First-principles data

We ran hybrid DFT (HSE06) on the (100) surface of ScFeC2 (P4/nmm) (9.9 Å film) and found that its net magnetic moment μ is 0.56 μB/atom. We ran DFT (r2SCAN) on Co1 Ni3 Ru2 (P3m1) and found that its net magnetic moment μ is 0.68 μB/atom. When Fe1 Ge2 Na1 O6 (C2/c) is calculated with HISS (remark: not the ground state), the net magnetic moment μ is 0.50 μB/atom. We ran DFT-PBEsol on the (10-10) face of Fe2 Mo1 (P6₃/mmc) (thickness t = 8.0 Å) and found that its net magnetic moment μ is 0.55 μB/atom. When the (101) face of Al3 Co2 Zn1 (P4/mmm) (thickness t = 10.9 Å) is calculated with r2SCAN+rVV10, the net magnetic moment μ is 0.24 μB/atom. When the (110) face of Heusler TiCo₂Al (thickness t = 4.1 Å) is calculated with DFT (LDA), the net magnetic moment μ is 0.00 μB/atom. When Co3 Fe2 Ni2 (Cm) is calculated with DFT-PBEsol, the net magnetic moment μ is 1.53 μB/atom. When Cs2RbMnO4 (Imm2) is calculated with r2SCAN+rVV10, the net magnetic moment μ is 0.25 μB/atom.